At the DFT (PBEsol) level, La3LuZr4O14 (space group R-3m) shows a formation energy from the elements of -3.54 eV per atom.

At the HSE06 hybrid DFT level, the (11-20) surface plane of zinc indium aluminum sulfide (ZnInAlS4) (space group R3m) (7.9 Å slab) shows an E_vac − E_CBM of 4.00 eV.

According to B3LYP, AlGaIn3P4As (space group Cm) has a computed energy band gap of 1.94 eV.

At the PBE+D4 level, the (110) surface plane of indium oxide (In2O3) (space group C2/m) (12.7 Å slab) (remark: doubtful: it includes the strain energy of another functional's geometry) shows an E_surf of 1.48 J/m2.

According to DFT (PBE), the (010) surface plane of Nb2GeS (space group Imm2) (5.2 Å slab) (remark: doubtful: it includes the strain energy of another functional's geometry) has an E_surf of 1.93 J/m2.

According to WC, Zn2CdSeTe2 (space group P3m1) (remark: doubtful: the gap is so narrow that the bands may be crossed or inverted) has a computed energy band gap of 0.12 eV.

At the DFT (PBEsol) level, Cd12Se9Te2S (space group Cm) shows a ΔH_mix relative to Cd4Se3Te (Cm) and Cd4Se3S (Cm) of -2.769 meV atom⁻¹.

At the DFT (PBEsol) level, the (100) surface plane of tin copper oxide (SnCuO2) (space group P4/nmm) (3.8 Å slab) shows an E_surf of 0.41 J/m2.

According to SevenNet-l3i5 (machine-learned potential), SnIn4GeSi2O14 (space group Cm) has a polycrystalline shear modulus in the Voigt-Reuss-Hill approximation of 45.27 GPa, an E_VRH of 119.7 GPa, a max. Γ phonon freq. (computed cell) of 1030 cm^-1, a ΔH_mix relative to In2GeSiO7 (Cm) and In2SnSiO7 (Cm) of 8.985 meV atom⁻¹, a VRH Poisson's ratio of 0.322 and a longitudinal acoustic velocity (polycrystalline average) of 5.720 km s⁻¹.

At the DFT (PBE) level, the (110) surface of B2 TiZn (space group Pm-3m) (4.4 Å film) shows an E_surf of 1.68 J/m2.

According to DFT (PBEsol), PbCsBr2Cl (space group P4/mmm) has a formation energy from the elements of -1.45 eV per atom.

At the DFT (PBEsol) level, the (110) surface of AlCu (space group P4/mmm) (14.0 Å film) shows a density of states within about 0.2 eV of the Fermi energy of 0.343 states/eV per atom.